Within DD-r²SCANH with spin-orbit coupling, Cs2Ca2BrCl5 (I422) is found to have an Eg^dir − Eg (DD-r2SCANH) of 0.00 eV.

PbLaSbO6 (P6_322) was studied in HSE06 hybrid DFT, where its calculated energy gap equals 3.64 eV.

BaPb3 (P6_3/mmc) was studied in r²SCAN+rVV10, where its volume per atom equals 33.5 Å³/atom.

K3Mg2Ti2F13 (I4/mmm) was studied in r²SCAN+U, where its ρ equals 3.33 g/cc and its formation energy ΔEcp relative to the most competing phases equals 35 meV atom⁻¹.

Na2Ti2TeO8 (C2/m) was studied in r2SCAN meta-GGA, where its magnetization M equals 0.00 μB per atom.

Within r²SCAN+U, LaBiNi2O6 (R3) is found to have a formation energy ΔEcp relative to the most competing phases of 29 meV atom⁻¹.

NaFe2F6 (P1) was studied in r²SCAN+U, where its formation energy equals -2.65 eV per atom.

Bi2O2(NO2)Cl (Cmm2) was studied in r2SCAN meta-GGA, where its ρ equals 6.90 g/cc, its formation energy ΔEcp relative to the most competing phases equals 127 meV atom⁻¹ and its cohesive energy (E_coh) equals 3.66 eV per atom.